Calculated properties

## YTiRuSi2 (101) in I-4m2, No. 119, terminated by Ti over Si and, on the other side, terminated by Y over Ru
r2SCAN meta-GGA results
mean specific surface energy: 2.09 J/m²
mean tensile surface stress τ (in-plane average): 1.1 N/m

## In2Se2S (101) in I41md, No. 109, terminated by half a plane of In over S and, on the other side, terminated by half a plane of In over 3 Se
r2SCAN+rVV10 results
mean specific surface energy: 0.51 J/m²
mean tensile surface stress τ (in-plane average): 0.3 N/m

## Y2Mn2B2C (100) in C2/m, No. 12, terminated by B over Mn and, on the other side, terminated by Y over C
r2SCAN meta-GGA results
mean specific surface energy: 1.92 J/m²
mean tensile surface stress τ (in-plane average): 0.2 N/m

## rhabdophane-type NdPO4 (21-30), terminated by O (out of NdPO6) over O, NdP (out of Nd2P2O2), O, 3 O (out of NdPO6), O, O, Nd2P2O (out of Nd2P2O2) and O and, on the other side, terminated by O (out of Nd2P2O2) over NdPO3 (out of NdPO6), O, NdPO2 (out of Nd2P2O2), O, NdPO5 (out of NdPO6) and O
r2SCAN meta-GGA results
mean specific surface energy: 0.70 J/m²
offset of occupied surface levels above the VB edge: 0.54 eV
mean tensile surface stress τ (in-plane average): 1.4 N/m

## Sc4RuCu2Ga (10-11) in R-3m, No. 166, terminated by Sc over Cu, Sc and Ru and, on the other side, terminated by Ga over Sc
r2SCAN meta-GGA results
mean specific surface energy: 1.72 J/m²
mean tensile surface stress τ (in-plane average): 1.4 N/m

## Pd5SnSi (001) in P4/mmm, No. 123, terminated by 2 Pd over Si and, on the other side, terminated by PdSn over 2 Pd
r2SCAN meta-GGA results
mean specific surface energy: 1.44 J/m²
mean tensile surface stress τ (in-plane average): 2.2 N/m

## LiSr4Si4N8F (101) in P4nc, No. 104, terminated by half a plane of F over Sr and, on the other side, terminated by SrF0.5 (out of SrF) over N
r2SCAN meta-GGA results
mean specific surface energy: 1.54 J/m²
mean tensile surface stress τ (in-plane average): 0.7 N/m

## MnB4 (100) in Pnnm, No. 58, terminated by B over B and B and, on the other side, terminated by Mn over B
r2SCAN meta-GGA results
mean specific surface energy: 3.18 J/m²
mean tensile surface stress τ (in-plane average): 0.9 N/m